Calculated properties

RhTe₂ [Pnma], without spin polarization by r2SCAN+rVV10 → ΔE_f -0.47 eV per atom
Gd₃O₇Ru [Cmc2₁] by r2SCAN → ΔE_f -2.96 eV per atom
Cl₄Cu₂FK [P1̄] by r2SCAN → ΔE_f -1.32 eV per atom
O₇Ti₂W [P1̄] by r2SCAN+rVV10 → ΔE_f -2.94 eV per atom
AlCrPtSe₄ [P3m1] by r2SCAN+rVV10 → ΔE_f -0.70 eV per atom
O₂TeZn₃ [P2₁] by r2SCAN+rVV10 → ΔE_f -1.21 eV per atom
Mn2O(PO4) [P21/c] by r2SCAN+U → ΔE_f -2.31 eV per atom
Ga₄MnPd [I4/mmm] by r2SCAN → ΔE_f -0.23 eV per atom